DFT results

## Hf2ZrS2Se4 (C2/m), sheet, 1 layer
rVV10 results
remark: doubtful
average electron effective mass: 0.37 m0

## tetragonal YNbO4 (yttrium orthoniobate) (I41/amd, no. 141)
LDA results
average electron effective mass: 0.94 m0

## rhombohedral SrLaAsS (R3m, no. 160)
SCAN+rVV10 results
average electron effective mass: 0.35 m0

## RbCl2F (Cm)
r2SCAN results
average electron effective mass: 1.21 m0

## InGaSe3 (P21/m), sheet, 3 layers
GAM results
average electron effective mass: 0.31 m0

## monoclinic Cs3K3H4F2 (C2, no. 5)
PBEsol results
remark: doubtful
average electron effective mass: 0.81 m0

## ZnHfO3 (Pnma)
PBEsol results
average electron effective mass: 0.35 m0

## monoclinic CsTaAsPO8 (Cm, no. 8)
mTASK results
remark: doubtful
average electron effective mass: 1.66 m0

## rhombohedral BaSrLa2CoTe2O12 (R3, no. 146)
PBEsol results
remark: doubtful: the gap is so narrow that the bands may be inverted
average electron effective mass: 5.22 m0

## monoclinic SrMgC4 (C2/m, no. 12)
r2SCAN results
average electron effective mass: 0.47 m0

## 2H-tungsten(IV) sulfide
GFN1-xTB (tight binding) results
remark: doubtful
average electron effective mass: 1.00 m0

## CsNaHgTe2 (I-4m2)
SCAN results
average electron effective mass: 0.12 m0

## monoclinic InGa5Al2As8 (C2, no. 5)
HSE06 results
average electron effective mass: 0.08 m0

## Pb6S2Te3Se (Cm)
PBEsol results
remark: doubtful
average electron effective mass: 0.12 m0

## monoclinic Mg2Sn2GeO8 (C2, no. 5)
BLYP results
average electron effective mass: 0.32 m0

## monoclinic AgBS2 (C2/c, no. 15)
r2SCAN results
average electron effective mass: 0.77 m0

## monoclinic HfGeO4 (hafnium germanate) (P21/c, no. 14)
r2SCAN results
average electron effective mass: 0.45 m0

## monoclinic Ge3S2I2 (C2/m, no. 12), freestanding sheet, 2 layers
rVV10 results
remark: doubtful: the result may have an error that comes from the set-up or the analysis
average electron effective mass: 0.20 m0

## tetragonal Ga2NbPO8 (P-4, no. 81)
revTPSS results
average electron effective mass: 1.66 m0

## Mg3CdZnS3Se2 (Cm)
LDA results
average electron effective mass: 0.17 m0

## monoclinic Ag2Ga2S3O (C2, no. 5)
PBEsol results
average electron effective mass: 0.14 m0

## tetragonal MgPbP2 (I-42d, no. 122)
PBEsol results
average electron effective mass: 0.06 m0

## ZrTi2Pd3GeSi2 (Cm)
WC results
remark: doubtful
average electron effective mass: 0.97 m0

## orthorhombic InCrS3 (Cmc21, no. 36)
LDA results
average electron effective mass: 0.94 m0